{"compound": "TaNbO5", "space_group": "P2/m", "system": "-1% biaxial strain in the (010) plane", "method": "PET-OMAD-S+D3(BJ) (machine-learned potential)", "elastic strain energy [meV/atom]": 3.942, "mean in-plane stress (negative in compression) [GPa]": -5.395}
{"compound": "fluorite-type CoSi₂", "space_group": "Fm3̄m", "system": "+1% uniaxial strain along [111], other dimensions held", "method": "PET-OMAD-S (machine-learned potential)", "elastic strain energy [meV/atom]": 1.232, "σ_uniaxial (tensile > 0) [GPa]": 3.224}
{"compound": "MoGeSi", "space_group": "Cmmm", "system": "+2.4% uniaxial strain along [001]", "method": "PET-MAD-S 1.6 (machine-learned potential)", "elastic strain energy [meV/atom]": 9.775, "σ_uniaxial (tensile > 0) [GPa]": 9.316}
{"compound": "InGa₃Se₃S", "space_group": "P3m1", "system": "+2% biaxial strain in the (0001) plane, other dimensions held", "method": "vdW-DF-cx", "elastic strain energy [meV/atom]": 6.381, "mean in-plane stress (negative in compression) [GPa]": 1.950}
{"compound": "MnFeCoNi₅", "space_group": "Pmm2", "system": "+3.6% biaxial strain in the (001) plane, other dimensions held", "method": "PET-OMat-S (machine-learned potential)", "elastic strain energy [meV/atom]": 32.17, "mean in-plane stress (negative in compression) [GPa]": 11.85}
{"compound": "InGaP2", "space_group": "P3m1", "system": "+4.5% shear strain between [11-20] and [1-100]", "method": "GFN1-xTB (tight binding)", "elastic strain energy [meV/atom]": 5.022, "shear component of the stress tensor [GPa]": 1.498}
{"compound": "CaPbF4", "space_group": "R-3m", "system": "+2% biaxial strain in the (0001) plane", "method": "PET-MAD-S 1.6 (machine-learned potential)", "elastic strain energy [meV/atom]": 4.282, "mean in-plane stress (negative in compression) [GPa]": 2.181}
{"compound": "WO₃", "space_group": "Cmcm", "system": "+3% shear strain between [001] and [100]", "method": "MACE-MPA-0 (machine-learned potential)", "elastic strain energy [meV/atom]": 2.544, "shear component of the stress tensor [GPa]": 1.869}
{"compound": "ZrAl", "space_group": "P4/mmm", "system": "+1.6% uniaxial strain along [001], other dimensions held", "method": "MACE-MPA-0 (machine-learned potential)", "elastic strain energy [meV/atom]": 2.862, "σ_uniaxial (tensile > 0) [GPa]": 2.924}
{"compound": "Cd₄ZnTe₅", "space_group": "Imm2", "system": "-3% biaxial strain in the (001) plane, other dimensions held", "method": "DFT-PBE", "elastic strain energy [meV/atom]": 17.48, "mean in-plane stress (negative in compression) [GPa]": -2.781}
{"compound": "WSSe", "system": "2D sheet, +0.8% biaxial strain in its plane", "method": "Stillinger-Weber (force field)", "elastic strain energy [meV/atom]": 1.776, "mean normal membrane stress (tension positive) [N/m]": 1.173}
{"compound": "GaInPSb", "space_group": "R3m", "system": "+1.6% uniaxial strain along [0001], other dimensions held", "method": "PET-MAD-S 1.6 (machine-learned potential)", "elastic strain energy [meV/atom]": 2.432, "σ_uniaxial (tensile > 0) [GPa]": 1.747}
{"compound": "YSc₂InN₄", "space_group": "I4̄m2", "system": "-1% uniaxial strain along [110]", "method": "DFT (LDA)", "elastic strain energy [meV/atom]": 1.252, "σ_uniaxial (tensile > 0) [GPa]": -3.348}
{"compound": "SiC₇", "space_group": "P4̄3m", "system": "+2% biaxial strain in the (001) plane", "method": "non-SCC DFTB+LJ (tight binding)", "elastic strain energy [meV/atom]": 13.23, "mean in-plane stress (negative in compression) [GPa]": 13.99}
{"compound": "SiGe₃", "space_group": "P4̄m2", "system": "-3% biaxial strain in the (001) plane, other dimensions held", "method": "DFT-PBE", "remark": "doubtful: it includes the strain energy of another functional's geometry", "elastic strain energy [meV/atom]": 63.09}
{"compound": "Mg₂TiGeO₆", "space_group": "R3", "system": "-1.6% uniaxial strain along [0001]", "method": "DFT-PBEsol", "elastic strain energy [meV/atom]": 2.064, "σ_uniaxial (tensile > 0) [GPa]": -3.832}